Relaxed structures from a DFT study of the aqueous equilibrium [Pb(C6H4O2)(H2O)2] ⇌ [Pb(C6H4O2)(OH)]⁻ + H2O + H⁺; ligand, in any protonation state: catecholate

They can include metastable forms and fragments. Learned potentials proposed many of the starting structures.

A dissolved species (6 C, 5 H, 3 O and 1 Pb atoms, charge -1, singlet), relaxed in B3LYP-D4 in a continuum of water:
15
pbc="F F F"
Pb -1.041 2.64 1.964
O -1.003 0.337 1.871
C -0.259 -0.148 0.866
C -0.217 -1.521 0.572
C 0.567 -2.021 -0.48
C 1.325 -1.142 -1.258
C 1.296 0.234 -0.982
C 0.521 0.756 0.067
O 0.492 2.068 0.34
H -0.815 -2.2 1.188
H 0.579 -3.095 -0.685
H 1.939 -1.518 -2.082
H 1.885 0.932 -1.585
O -2.708 2.698 0.42
H -2.561 1.98 -0.216

A dissolved species (6 C, 7 H, 4 O and 1 Pb atoms, charge -1, singlet), relaxed in B3LYP-D4 in a continuum of water:
18
pbc="F F F"
Pb -0.262 0.708 -2.877
O -1.478 1.04 0.719
C -0.313 0.378 0.981
C 0.306 0.589 2.219
C 1.486 -0.081 2.566
C 2.059 -0.975 1.657
C 1.445 -1.197 0.419
C 0.247 -0.55 0.051
O -0.357 -0.809 -1.113
H -0.156 1.298 2.912
H 1.951 0.102 3.538
H 2.983 -1.503 1.907
H 1.88 -1.901 -0.297
O -1.815 -0.604 -3.861
O -1.977 1.731 -1.736
H -1.652 1.204 -0.27
H -1.541 -0.764 -4.777
H -2.807 1.332 -2.041

A dissolved species (6 C, 5 H, 3 O and 1 Pb atoms, charge -1, singlet), relaxed in B3LYP-D4 in a continuum of water:
15
pbc="F F F"
Pb -2.639 1.752 1.068
O -1.203 1.517 -0.719
C -0.16 0.712 -0.472
C 0.771 0.377 -1.469
C 1.862 -0.465 -1.2
C 2.033 -0.988 0.083
C 1.115 -0.667 1.095
C 0.018 0.175 0.849
O -0.861 0.493 1.811
H 0.627 0.793 -2.471
H 2.57 -0.707 -1.998
H 2.878 -1.646 0.307
H 1.239 -1.071 2.105
O -3.647 -0.19 0.441
H -4.602 -0.085 0.571

A dissolved species with 12 outer waters (6 C, 29 H, 15 O and 1 Pb atoms, charge -1, singlet), relaxed in B3LYP-D4 in a continuum of water:
51
pbc="F F F"
Pb -0.755 1.106 1.149
O -1.111 -1.171 0.747
C -0.064 -1.79 0.165
C -0.169 -3.092 -0.347
C 0.937 -3.733 -0.924
C 2.167 -3.075 -0.99
C 2.289 -1.771 -0.486
C 1.19 -1.112 0.084
O 1.288 0.136 0.573
H -1.134 -3.601 -0.278
H 0.831 -4.748 -1.315
H 3.036 -3.568 -1.433
H 3.245 -1.242 -0.532
O -1.099 1.572 -1.071
H -1.103 0.755 -1.603
O 2.55 0.755 2.882
H 2.697 1.705 2.672
H 2.151 0.41 2.042
O 1.918 -3.002 2.769
H 2.082 -2.692 1.864
H 1.025 -2.642 2.986
O -3.188 -1.399 -0.978
H -3.809 -0.648 -0.828
H -2.502 -1.318 -0.266
O -3.383 2.811 -1.343
H -2.488 2.342 -1.283
H -3.495 3.037 -2.278
O -4.952 0.718 -0.618
H -4.425 1.522 -0.871
H -5.181 0.85 0.314
O -0.588 -1.933 3.371
H -0.886 -1.675 2.468
H -0.295 -1.087 3.784
O 2.709 2.119 -0.551
H 2.229 1.326 -0.194
H 2.079 2.499 -1.206
O -1.215 -0.896 -2.805
H -2.011 -1.073 -2.24
H -0.517 -1.428 -2.392
O 2.852 3.366 1.866
H 2.776 3.007 0.943
H 2.048 3.891 1.997
O 0.73 2.918 -2.333
H 0.455 3.844 -2.41
H -0.003 2.454 -1.803
O -0.056 1.138 -4.418
H 0.262 1.809 -3.777
H -0.498 0.465 -3.861
O 0.397 0.408 4.503
H -0.208 1.144 4.323
H 1.192 0.59 3.934

A dissolved species with 12 outer waters (6 C, 31 H, 16 O and 1 Pb atoms, charge -1, singlet), relaxed in B3LYP-D4 in a continuum of water:
54
pbc="F F F"
Pb -0.799 -0.481 -0.01
O 1.449 -1.142 -0.435
C 2.084 -0.405 -1.363
C 3.441 -0.604 -1.664
C 4.084 0.163 -2.646
C 3.37 1.141 -3.342
C 2.015 1.355 -3.051
C 1.356 0.599 -2.07
O 0.057 0.806 -1.776
H 3.986 -1.376 -1.113
H 5.141 -0.011 -2.863
H 3.86 1.743 -4.112
H 1.445 2.119 -3.587
O 0.031 1.077 1.48
O -3.016 1.034 -1.019
H 0.318 0.557 2.258
H -2.858 0.84 -1.969
H -3.739 0.445 -0.698
O -3.629 0.064 2.621
H -3.115 0.905 2.502
H -2.956 -0.628 2.795
O 0.764 -0.733 3.648
H 1.434 -1.153 3.052
H -0.066 -1.23 3.493
O -2.139 2.346 2.313
H -2.393 2.868 1.519
H -1.29 1.891 2.025
O -0.06 3.465 -1.152
H -0.121 2.525 -1.461
H 0.658 3.404 -0.484
O 2.63 -1.747 1.905
H 2.241 -1.48 1.029
H 2.599 -2.728 1.881
O -2.641 3.604 -0.159
H -2.906 2.722 -0.51
H -1.702 3.675 -0.459
O 1.394 -3.753 -0.915
H 1.393 -2.763 -0.768
H 0.472 -3.982 -1.106
O -4.877 -0.502 0.279
H -4.775 -1.452 0.117
H -4.434 -0.34 1.155
O 1.946 2.664 0.667
H 2.471 2.15 0.035
H 1.242 2.016 0.998
O 2.375 -4.537 1.518
H 1.96 -4.348 0.637
H 1.662 -4.912 2.056
O -1.91 0.71 -3.554
H -1.932 -0.177 -3.943
H -1.094 0.723 -2.978
O -1.731 -1.99 3.112
H -1.651 -2.537 2.314
H -2.04 -2.602 3.8
